HSE06//r2SCAN+rVV10 run on Si(110), with one H on each top Si atom, after replacing 2.4 H per nm² by F, reaction H(surface) + HF(g) → F(surface) + H2(g), 1.25 nm² cell (remark: r2SCAN+rVV10 missed its lab check on metals) finished: mean ΔE_rxn from zero up to this coverage = -0.82 eV, mean energy of reaction for raising the coverage from 0.8 per nm² to this value = -0.81 eV
r2SCAN+rVV10 run on initially clean Ir(111) after adsorption of 7.9 Br atoms per nm², reaction HBr(g) → Br(surface) + 1/2 H2(g), in-plane supercell area: 0.76 nm2 (remark: this method missed its lab check) finished: mean ΔE_rxn from zero up to this coverage = -1.20 eV
rev-vdW-DF2//r2SCAN+rVV10 run on α-cristobalite SiO2(101) with 4.9 F per nm², after adsorbing 3.7 HF per nm², reaction HF(g) → HF(surface, split or whole), 1.63 nm² cell (remark: not checked against measurements; a rebuilt layer, which a real surface needn't reach) finished: mean ΔE_rxn from zero up to this coverage = -0.50 eV, mean energy of reaction for raising the coverage from 2.5 per nm² to this value = -0.54 eV
r2SCAN+rVV10 run on initially unpassivated NiAl(110) with iodine adsorbed to an areal density of 4.3 atoms/nm², reaction I(g) → I(surface), in-plane supercell area: 0.92 nm2 (remark: this method missed its lab check) finished: mean ΔE_rxn from zero up to this coverage = -2.90 eV
rev-vdW-DF2//r2SCAN+rVV10 run on AlN(10-10), with one OH on each top Al and one H on each top N, after replacing 4.3 OH per nm² by F, reaction OH(surface) + 1/2 F2(g) → F(surface) + 1/2 O2(g) + 1/2 H2(g), 0.93 nm² cell (remark: not checked against measurements; the starting surface has a lower form) finished: mean ΔE_rxn from zero up to this coverage = -0.71 eV
r2SCAN+rVV10 run on initially clean monoclinic ZrO2(-111) with 10.5 HCl per nm² adsorbed, reaction HCl(g) → HCl(surface, split or whole), in-plane supercell area: 1.33 nm2 (remark: not checked against measurements; a rebuilt layer, which a real surface needn't reach) finished: mean ΔE_rxn from zero up to this coverage = -1.04 eV, mean energy of reaction for raising the coverage from 6.8 per nm² to this value = -0.20 eV
rev-vdW-DF2//r2SCAN+rVV10 run on initially clean Al(110) after adsorption of 8.9 N atoms per nm², reaction 1/2 N2(g) → N(surface), in-plane supercell area: 0.90 nm2 (remark: r2SCAN+rVV10 missed its lab check; a rebuilt layer, which a real surface needn't reach) finished: mean ΔE_rxn from zero up to this coverage = -1.93 eV, mean energy of reaction for raising the coverage from 6.7 per nm² to this value = -2.38 eV
rev-vdW-DF2//r2SCAN+rVV10 run on reconstructed, initially clean β-Ga2O3(010) slab with 2 Br substituted for each of 5.1 O atoms per nm², reaction O(surface) + 2 HBr(g) → 2 Br(surface) + H2O(g), in-plane supercell area: 1.37 nm2 (remark: not checked against measurements; a rebuilt layer, which a real surface needn't reach) finished: mean ΔE_rxn from zero up to this coverage = -1.83 eV, mean energy of reaction for raising the coverage from 2.9 per nm² to this value = -1.06 eV